Calculated properties

Formula  Space group  System  Theory  Remark  Calculated bandgap [eV]  experiment
orthorhombic VW2GeSi5(0 1 0) surface  #42  13.6-Å-thick slab  HSE06  -  0.00  -
ZrAu2  -  (110) film, about 10 Å thick, with Pd for the outermost Au  r2SCAN  -  0.00  -
MnAg3S4  I-42m  -  TASK  -  0.00  -
orthorhombic K2CuNbSe4(0 1 0) surface  #70  13.4-Å-thick slab  BEEF-vdW  -  1.24  -
Tl2ReCl6  Fm-3m  (111) surface, 16.9 Å film  HISS  not the ground state  3.52  -
NbMoSe3Te  Pmn21  sheet, 2 layers  LDA  -  0.00  -
face-centered cubic Ir(3 1 1) surface  -  3.5-Å-thick slab  HSE06  -  0.00  bulk Ir (fcc, Fm-3m): band gap = 0 eV (a metal, no gap)
tetragonal ordered RbBaAs0.5Sb0.5  #99  -  GW (G0W0@HSE06)  -  1.46  -